First-principles data

Q: What does r2SCAN give for Ca2MgWO6 in C2/m?
A: The bulk modulus K is 149 GPa.

Task: estimate the r2SCAN result for TbCoSn2 in P-1.
Answer: bulk modulus K 80 GPa

Task: estimate the r2SCAN+rVV10 result for La4AsPSe2 in P2/m.
Answer: bulk modulus K 75 GPa

Task: estimate the r2SCAN result for Ti5Rh4Ir in P4/mmm.
Answer: bulk modulus K 203 GPa

Task: estimate the r2SCAN result for RbAgPtF6 in P312.
Answer: bulk modulus K 23 GPa

Q: What does r2SCAN give for Y4PdAu3 in Pmm2?
A: The bulk modulus K is 89 GPa.

Task: estimate the r2SCAN+rVV10 result for Cs2GeSe2S in C2/m.
Answer: bulk modulus K 16 GPa

Task: estimate the r2SCAN result for Cs2LiCo(CN)6 in Fm-3m.
Answer: bulk modulus K 28 GPa

Task: estimate the r2SCAN result for SrMg6Ge2 in P4/mmm.
Answer: bulk modulus K 45 GPa

Q: What does r2SCAN give for TaNbIr2 in P4/mmm?
A: The bulk modulus K is 284 GPa.

Task: estimate the r2SCAN result for CuIrO4 in Cmmm.
Answer: bulk modulus K 210 GPa

Q: What does r2SCAN give for BiScS3 in R3c?
A: The bulk modulus K is 63 GPa.

Task: estimate the r2SCAN result for La2NiCu in P21/m.
Answer: bulk modulus K 46 GPa

Task: estimate the r2SCAN result for Na4ZnU3N8 in R-3m.
Answer: bulk modulus K 101 GPa

Q: What does r2SCAN give for AgBiSCl2 in Cmcm?
A: The bulk modulus K is 42 GPa.

Q: What does r2SCAN give for Ba4FeOs2O12 in R-3m?
A: The bulk modulus K is 117 GPa.

Q: What does r2SCAN+rVV10 give for SrSc2Se4 in Cmcm?
A: The bulk modulus K is 65 GPa.

Q: What does r2SCAN give for Sr2PtAl7 in P-4m2?
A: The bulk modulus K is 68 GPa.

Task: estimate the r2SCAN result for Ti5C4O in Immm.
Answer: bulk modulus K 255 GPa

Q: What does r2SCAN give for nickeline (NiAs) in P63/mmc?
A: The bulk modulus K is 149 GPa.

Q: What does r2SCAN give for Sc8As3Se4 in C2/m?
A: The bulk modulus K is 84 GPa.

Task: estimate the r2SCAN result for MnFe6Al5 in Cmmm.
Answer: bulk modulus K 99 GPa

Task: estimate the r2SCAN+U result for CoV2O6 in P21/c.
Answer: bulk modulus K 121 GPa

Task: estimate the r2SCAN result for CoAuSe2 in R-3m.
Answer: bulk modulus K 94 GPa